Calculated properties

We ran r²SCAN with HSE06 band edges on the interface between Sr<sub>5</sub>Si<sub>3</sub> and O-terminated diamond(001) (remark: this method failed its lab check) and found that its n-type Schottky barrier is 3.27 eV and its p-type Schottky barrier is 2.03 eV.
We ran r²SCAN+rVV10 with HSE06 band edges on Cmcm ZrSi2(010) on P21/c SrNb2O6(010) (remark: this method failed a lab check: a barrier's change between two metals on one substrate) and found that its n-type Schottky barrier is 0.27 eV and its p-type Schottky barrier is 4.24 eV.
We ran r²SCAN+rVV10 with HSE06 band edges on tetragonal Fe<sub>2</sub>B(101) on a tetragonal BaTe<sub>2</sub>(112) substrate (remark: this method failed a lab check: a barrier's change between two metals on one substrate) and found that its n-type Schottky barrier is 0.54 eV and its p-type Schottky barrier is 0.54 eV.
When P63/mmc Zn(0001) on P42/mnm TiO2(101) is calculated with r²SCAN+rVV10 with HSE06 band edges (remark: this method failed a lab check: a barrier's change between two metals on one substrate), the n-type Schottky barrier is 0.44 eV and the p-type Schottky barrier is 2.94 eV.
When the interface between PtSi and Si(110), with segregated Bi is calculated with r²SCAN with HSE06 band edges (remark: this method failed its lab check), the n-type Schottky barrier is 0.59 eV and the p-type Schottky barrier is 0.53 eV.
When NiAs-type RhTe(10-10) on a SiO<sub>2</sub>(100) (P4<sub>1</sub>2<sub>1</sub>2) substrate is calculated with r²SCAN+rVV10 with HSE06 band edges (remark: this method failed a lab check: a barrier's change between two metals on one substrate), the n-type Schottky barrier is 3.67 eV and the p-type Schottky barrier is 3.89 eV.
We ran r²SCAN+rVV10 with HSE06 band edges on Ag(001) on an YF<sub>3</sub>(001) substrate and found that its n-type Schottky barrier is 4.23 eV.
When Ag(111) on a PbWO<sub>4</sub>(101) substrate is calculated with r²SCAN+rVV10 with HSE06 band edges, the n-type Schottky barrier is 1.85 eV.
We ran r²SCAN with HSE06 band edges on ScAs on 4H-SiC(0001) (remark: this method failed its lab check) and found that its n-type Schottky barrier is 1.26 eV and its p-type Schottky barrier is 1.88 eV.
When Rh(111) on an YF<sub>3</sub>(010) substrate is calculated with r²SCAN+rVV10 with HSE06 band edges, the n-type Schottky barrier is 3.93 eV.
We ran r²SCAN with HSE06 band edges on the interface between Pt<sub>3</sub>Ga and GaSb(110) (remark: this method failed its lab check) and found that its n-type Schottky barrier is 0.41 eV and its p-type Schottky barrier is 0.13 eV.
When amorphous Al0.8Dy0.2O1.5 on Ge is calculated with r²SCAN with hybrid band edges (remark: a learned potential made the glass; this method failed its lab check; 4f levels left out), the conduction band offset (insulator relative to the semiconductor) is 2.745 eV and the valence band offset (barrier for holes) is 3.46 eV.
When YRh5 on AlGaAs2(001) is calculated with r²SCAN with HSE06 band edges (remark: this method failed its lab check), the n-type Schottky barrier is 0.84 eV and the p-type Schottky barrier is 0.90 eV.
When orthorhombic HfSi(001) on a hexagonal SrTa<sub>4</sub>O<sub>11</sub>(11-22) substrate is calculated with r²SCAN+rVV10 with HSE06 band edges (remark: this method failed a lab check: a barrier's change between two metals on one substrate), the n-type Schottky barrier is 0.55 eV and the p-type Schottky barrier is 4.36 eV.
When hexagonal Pd<sub>2</sub>Si(0001) on a hexagonal GaN(0001)A substrate is calculated with r²SCAN+rVV10 with HSE06 band edges (remark: this method failed a lab check: a barrier's change between two metals on one substrate), the n-type Schottky barrier is 1.01 eV and the p-type Schottky barrier is 2.19 eV.
We ran r²SCAN with HSE06 band edges on the interface between RhAs and 3C-SiC(110) (remark: this method failed its lab check) and found that its n-type Schottky barrier is 0.82 eV and its p-type Schottky barrier is 1.41 eV.
When R-3m As(0001) on P21/c HfO2(10-1) is calculated with r²SCAN+rVV10 with HSE06 band edges (remark: this method failed a lab check: a barrier's change between two metals on one substrate), the n-type Schottky barrier is 2.60 eV and the p-type Schottky barrier is 3.06 eV.
We ran r²SCAN with HSE06 band edges on the interface between Cr<sub>3</sub>Si and diamond(110) (remark: this method failed its lab check) and found that its n-type Schottky barrier is 4.17 eV and its p-type Schottky barrier is 1.13 eV.
When Rh2Si on CdZnTe2(001) is calculated with r²SCAN with HSE06 band edges (remark: this method failed a lab check: a barrier's change between two contacts on one III–V crystal; this method failed a lab check: a barrier's change between two nitrides or other such compounds on Si or Ge), the n-type Schottky barrier is 1.01 eV and the p-type Schottky barrier is 0.47 eV.
We ran r²SCAN with HSE06 band edges on the interface between LaZn<sub>5</sub> and Si(001) (remark: this method failed its lab check) and found that its n-type Schottky barrier is 0.35 eV and its p-type Schottky barrier is 0.77 eV.
When the interface between Tb and In<sub>2</sub>AsP(110) is calculated with r²SCAN with HSE06 band edges (remark: this method failed a lab check: a barrier's change between two contacts on one III–V crystal; this method failed a lab check: a barrier's change between two nitrides or other such compounds on Si or Ge; 4f levels left out), the n-type Schottky barrier is -0.14 eV and the p-type Schottky barrier is 0.89 eV.
When the interface between ZrAs and Si(111) is calculated with r²SCAN with HSE06 band edges (remark: this method failed its lab check), the n-type Schottky barrier is -0.01 eV and the p-type Schottky barrier is 1.13 eV.
We ran r²SCAN+rVV10 with HSE06 band edges on Pt(001) on a SnO<sub>2</sub>(100) substrate and found that its n-type Schottky barrier is 0.06 eV.
When the interface between Ti<sub>3</sub>Rh<sub>5</sub> and GaN(000-1) is calculated with r²SCAN with HSE06 band edges (remark: this method failed its lab check), the n-type Schottky barrier is 0.59 eV and the p-type Schottky barrier is 2.56 eV.